{"formula": "orthorhombic Ta₂Se₅", "sg": "Cmmm", "xc": "SevenNet-0 (machine-learned potential)", "formation energy [eV/atom]": -0.46}
{"formula": "orthorhombic Ca₂Rh₃", "sg": "Immm", "xc": "hybrid DFT (HSE06)", "remark": "doubtful: it includes the strain energy of another functional's geometry", "formation energy [eV/atom]": -0.42}
{"formula": "orthorhombic Sn₆SiS₆O₂", "sg": "Imm2", "xc": "rVV10", "formation energy [eV/atom]": -0.84}
{"formula": "monoclinic Sn₂TiTe₆", "sg": "C2/m", "xc": "rVV10", "formation energy [eV/atom]": -0.26}
{"formula": "Ag4SiGeS6", "sg": "Cm", "xc": "PET-MAD-S 1.6 (machine-learned potential)", "formation energy [eV/atom]": -0.38}
{"formula": "orthorhombic LaLi₄In", "sg": "Cmmm", "xc": "hybrid DFT (HSE06)", "formation energy [eV/atom]": -0.19}
{"formula": "trigonal LiHf₂N₃", "sg": "P3̄m1", "xc": "DFT-PBEsol", "formation energy [eV/atom]": -1.70}
{"formula": "tetragonal Au₃Zn", "sg": "P4/mmm", "xc": "hybrid DFT (HSE06)", "formation energy [eV/atom]": -0.14}
{"formula": "RuPdZn2", "sg": "Fm-3m", "xc": "SCAN", "formation energy [eV/atom]": -0.19}
{"formula": "SrGdAu2Ga2", "sg": "P-3m1", "xc": "DFT (r2SCAN)", "formation energy [eV/atom]": -0.79}
{"formula": "Ti4N5", "sg": "I4/m", "xc": "MACE-MPA-0 (machine-learned potential)", "formation energy [eV/atom]": -1.55}
{"formula": "tetragonal Ti₄Co₂AlGa₅", "sg": "I4mm", "xc": "DFT-PBEsol", "formation energy [eV/atom]": -0.47}
{"formula": "Ca4Sn3As5", "sg": "Cm", "xc": "r²SCAN+SOC", "formation energy [eV/atom]": -0.69}
{"formula": "tetragonal LaGa₆AlN₈", "sg": "P4̄2m", "xc": "DFT-PBEsol", "formation energy [eV/atom]": -0.66}
{"formula": "Ga4NAs2Bi", "sg": "I-42m", "xc": "DFT-PBEsol", "formation energy [eV/atom]": -0.15}
{"formula": "hexagonal LaNiAs", "sg": "P6₃/mmc", "xc": "DFT (r2SCAN)", "formation energy [eV/atom]": -1.19}